## bare alpha-Al2O3 (0001), surface Al atom (bonded to 3 O, and to C of the adsorbate; 0.4 Å above the adsorbate-free surface's top heavy atom; one of 3 alike) beside intact adsorbed AlMe3, surface coverage 0.73 nm⁻²
r²SCAN+rVV10 results
remark: at best metastable, as a reacted form is lower
d_min(Al–O): 1.71 Å
Al-O bond length (max): 1.78 Å
r(Al_surf–C_ads): 2.13 Å